Simulation summary

a-Ga-Zn-O (cation ratio Ga:Zn = 1:5), O atom (neighbours Ga at 1.79 Å (which has 4 O), Zn at 1.92 Å (3 O), Zn at 1.93 Å (4 O); 2.71 Å from the defect) at an O vacancy (charge 0; the missing O was bonded to 1 Ga and 2 Zn; nearest metals Ga at 1.6 Å, Zn at 1.6 Å, Zn at 1.7 Å, Zn at 3.2 Å and Ga at 3.3 Å) by r²SCAN (remark: such values missed their lab check; a learned potential made the glass) -> quadrupole coupling C_Q of ¹⁷O 3.89 MHz, field-gradient asymmetry η 0.67
InGaZnO4 with an amorphous structure, O atom (bonded to 2 In and 2 Ga; 3.88 Å from the defect) at interstitial H (charge -1; as H on metal; nearest metals In at 1.8 Å, Zn at 2.0 Å, Ga at 2.9 Å, Ga at 3.0 Å and Ga at 3.2 Å) by HSE06 on r2SCAN geometries (remark: such values missed their lab check; a learned potential made the glass; usually not the lowest form at this charge; includes a lasting rearrangement of the glass) -> quadrupole coupling C_Q of ¹⁷O 2.49 MHz
amorphous phase of In-Ga-Zn-O with 4:2:3 cation stoichiometry, O atom (bonded to 2 Ga and 1 Zn; to 1 In, 2 Ga and 1 Zn without the defect; 2.19 Å from the defect) at an O vacancy (charge +2; the missing O was bonded to 1 In, 2 Ga and 1 Zn; nearest metals In at 2.2 Å, Ga at 2.2 Å, Ga at 2.4 Å, Zn at 3.1 Å and Ga at 3.2 Å) by HSE06 on r2SCAN geometries (remark: such values missed their lab check; a learned potential made the glass; the structure isn't a minimum in HSE06) -> quadrupole coupling C_Q of ¹⁷O 5.30 MHz
amorphous In-Ga-Zn oxide (In:Ga:Zn = 1:2:1), O atom (bonded to 3 Ga; 1.85 Å from the defect) at interstitial H (charge +1; as a hydroxyl; nearest metals Ga at 2.3 Å, Zn at 2.4 Å, Ga at 2.5 Å, Zn at 2.7 Å and Ga at 2.9 Å) by HSE06 on r2SCAN geometries (remark: such values missed their lab check; a learned potential made the glass; the sign means little, as η is near 1) -> quadrupole coupling C_Q of ¹⁷O -4.56 MHz
amorphous In-Ga-Zn oxide (In:Ga:Zn = 1:4:1), O atom (bonded to 3 In; 3.97 Å from the defect) at an O vacancy holding two H (charge 0; as two H on metals; the missing O was bonded to 3 Ga; nearest metals Ga at 1.8 Å, Ga at 2.0 Å, Ga at 2.4 Å, Ga at 2.8 Å and Zn at 3.2 Å) by r²SCAN (remark: such values missed their lab check; a learned potential made the glass) -> quadrupole coupling C_Q of ¹⁷O 6.42 MHz, field-gradient asymmetry η 0.17
a-In-Ga-O (cation ratio In:Ga = 1:1), O atom (bonded to 2 In and 2 Ga at 1.91 to 2.31 Å), defect-free, quenched sample 2 by HSE06 on r2SCAN geometries (remark: such values missed their lab check; a learned potential made the glass; the sign means little, as η is near 1) -> quadrupole coupling C_Q of ¹⁷O -2.66 MHz
a-In-Zn-O (cation ratio In:Zn = 2:1), O atom (bonded to 3 In and 1 Zn at 2.09 to 2.21 Å), defect-free, quenched sample 2 by r²SCAN (remark: such values missed their lab check; a learned potential made the glass; the sign means little, as η is near 1) -> quadrupole coupling C_Q of ¹⁷O 2.30 MHz, field-gradient asymmetry η 0.94
amorphous phase of In-Ga-Zn-O with 2:1:1 cation stoichiometry, O atom (bonded to 2 In and 1 Zn; 3.95 Å from the defect) at interstitial H (charge -1; as H on metal; nearest metals Ga at 1.5 Å, In at 2.3 Å, In at 2.9 Å, In at 3.1 Å and In at 3.3 Å) by HSE06 on r2SCAN geometries (remark: such values missed their lab check; a learned potential made the glass; usually not the lowest form at this charge; includes a lasting rearrangement of the glass) -> quadrupole coupling C_Q of ¹⁷O -2.71 MHz
amorphous phase of In-Ga-Zn-O with 5:1:6 cation stoichiometry, O atom (bonded to 3 In and 1 Zn; 3.15 Å from the defect) at an O vacancy holding one H (charge +1; as H on metal; the missing O was bonded to 1 In and 3 Zn; nearest metals Zn at 1.8 Å, In at 2.1 Å, Zn at 2.4 Å, Zn at 2.4 Å and In at 3.6 Å) by LAK on r2SCAN geometries (remark: such values missed their lab check; a learned potential made the glass) -> quadrupole coupling C_Q of ¹⁷O 2.43 MHz
amorphous In-Ga-Zn oxide (In:Ga:Zn = 1:3:6), O atom (bonded to 4 Zn at 1.94 to 2.05 Å), defect-free, quenched sample 3 by r2SCAN with semicore states (remark: such values missed their lab check; a learned potential made the glass) -> quadrupole coupling C_Q of ¹⁷O -2.79 MHz
a-In-Zn-O (cation ratio In:Zn = 1:3), O atom (bonded to 1 In and 3 Zn at 1.91 to 2.16 Å) (the 3rd highest in coupling of 3 such), defect-free, quenched sample 4 by r2SCAN with semicore states (remark: such values missed their lab check; a learned potential made the glass) -> quadrupole coupling C_Q of ¹⁷O -3.02 MHz
Ga2O3 with an amorphous structure, O atom (bonded to 3 Ga at 1.83 to 1.90 Å) (the higher in coupling of 2 such), defect-free, quenched sample 4 by HSE06 on r2SCAN geometries (remark: such values missed their lab check; a learned potential made the glass) -> quadrupole coupling C_Q of ¹⁷O 5.43 MHz
amorphous In-Ga oxide (In:Ga = 1:2), O atom (bonded to 2 In and 1 Ga; 3.65 Å from the defect) at interstitial H (charge -1; as H on metal; nearest metals In at 1.8 Å, In at 2.0 Å, Ga at 2.8 Å, In at 3.0 Å and In at 3.6 Å) by LAK on r2SCAN geometries (remark: such values missed their lab check; a learned potential made the glass; usually not the lowest form at this charge; includes a lasting rearrangement of the glass) -> quadrupole coupling C_Q of ¹⁷O 4.26 MHz
amorphous In2O3, O atom (bonded to 4 In; 3.94 Å from the defect) at an O vacancy (charge 0; the missing O was bonded to 4 In; nearest metals In at 1.6 Å, In at 1.8 Å, In at 2.4 Å, In at 2.5 Å and In at 3.7 Å) by r²SCAN (remark: such values missed their lab check; a learned potential made the glass; the sign means little, as η is near 1) -> quadrupole coupling C_Q of ¹⁷O 1.53 MHz, field-gradient asymmetry η 0.91
a-Ga-Zn-O (cation ratio Ga:Zn = 5:1), O atom (bonded to 2 Ga and 1 Zn; to 3 Ga and 1 Zn without the defect; 2.33 Å from the defect) at an O vacancy holding one H (charge -1; as H on metal; the missing O was bonded to 2 Ga and 2 Zn; nearest metals Ga at 1.4 Å, Ga at 1.7 Å, Ga at 2.1 Å, Ga at 3.0 Å and Ga at 3.6 Å) by HSE06 on r2SCAN geometries (remark: such values missed their lab check; a learned potential made the glass; metals trap two of the electrons, and in HSE06 such forms are almost never as stable as charge +1) -> quadrupole coupling C_Q of ¹⁷O 5.37 MHz
a-In-Zn-O (cation ratio In:Zn = 1:1), O atom (bonded to 3 In; 3.15 Å from the defect) at an O vacancy holding two H (charge 0; as two H on metals; the missing O was bonded to 4 In; nearest metals In at 2.1 Å, In at 2.1 Å, In at 2.3 Å, In at 2.5 Å and In at 3.5 Å) by HSE06 on r2SCAN geometries (remark: such values missed their lab check; a learned potential made the glass; includes a lasting rearrangement of the glass) -> quadrupole coupling C_Q of ¹⁷O 3.32 MHz
amorphous phase of In-Ga-Zn-O with 2:1:3 cation stoichiometry, O atom (bonded to 1 In, 1 Ga and 1 Zn; 3.61 Å from the defect) at interstitial H (charge +1; as a hydroxyl; nearest metals Zn at 2.3 Å, In at 2.3 Å, Zn at 2.4 Å, Ga at 2.7 Å and Zn at 3.0 Å) by LAK on r2SCAN geometries (remark: such values missed their lab check; a learned potential made the glass) -> quadrupole coupling C_Q of ¹⁷O 4.03 MHz
amorphous phase of In-Ga-Zn-O with 1:3:2 cation stoichiometry, O atom (bonded to 2 Ga and 1 Zn at 1.84 to 1.97 Å) (the higher in coupling of 2 such), defect-free, quenched sample 3 by HSE06 on r2SCAN geometries (remark: such values missed their lab check; a learned potential made the glass) -> quadrupole coupling C_Q of ¹⁷O 4.52 MHz
amorphous phase of In-Ga-Zn-O with 2:1:2 cation stoichiometry, O atom (bonded to 2 In, 1 Ga and 1 Zn at 1.88 to 2.23 Å), defect-free, quenched sample 1 by r2SCAN with semicore states (remark: such values missed their lab check; a learned potential made the glass; the sign means little, as η is near 1) -> quadrupole coupling C_Q of ¹⁷O 2.95 MHz
amorphous phase of In-Ga-Zn-O with 2:2:1 cation stoichiometry, O atom (bonded to 1 In and 2 Ga at 1.83 to 2.17 Å), defect-free, quenched sample 8 by r2SCAN with semicore states (remark: such values missed their lab check; a learned potential made the glass) -> quadrupole coupling C_Q of ¹⁷O 5.28 MHz
amorphous phase of In-Ga-Zn-O with 10:1:1 cation stoichiometry, O atom (bonded to 3 In; 3.04 Å from the defect) at an O vacancy holding one H (charge -1; as H on metal; the missing O was bonded to 4 In; nearest metals In at 1.7 Å, In at 1.9 Å, In at 2.2 Å, In at 3.1 Å and In at 3.7 Å) by LAK on r2SCAN geometries (remark: such values missed their lab check; a learned potential made the glass; it may ionize in a larger cell; metals trap two of the electrons, and in HSE06 such forms are almost never as stable as charge +1) -> quadrupole coupling C_Q of ¹⁷O -3.85 MHz
a-Ga-Zn-O (cation ratio Ga:Zn = 2:1), O atom (bonded to 2 Ga and 1 Zn at 1.84 to 1.95 Å), defect-free, quenched sample 2 by LAK on r2SCAN geometries (remark: such values missed their lab check; a learned potential made the glass) -> quadrupole coupling C_Q of ¹⁷O 4.20 MHz
a-Ga-Zn-O (cation ratio Ga:Zn = 1:2), O atom (bonded to 1 Ga and 3 Zn; 3.09 Å from the defect) at interstitial H (charge +1; as a hydroxyl; nearest metals Zn at 2.5 Å, Zn at 2.5 Å, Zn at 2.7 Å, Zn at 2.9 Å and Zn at 3.2 Å) by r²SCAN (remark: such values missed their lab check; a learned potential made the glass; includes a lasting rearrangement of the glass) -> quadrupole coupling C_Q of ¹⁷O 2.04 MHz, field-gradient asymmetry η 0.40
amorphous phase of In-Ga-Zn-O with 3:1:2 cation stoichiometry, O atom (bonded to 3 In; 3.54 Å from the defect) at an O vacancy (charge +2; the missing O was bonded to 1 In, 1 Ga and 2 Zn; nearest metals Zn at 2.0 Å, Zn at 2.3 Å, In at 2.6 Å, Ga at 2.6 Å and In at 3.3 Å) by r²SCAN (remark: such values missed their lab check; a learned potential made the glass) -> quadrupole coupling C_Q of ¹⁷O 4.55 MHz, field-gradient asymmetry η 0.63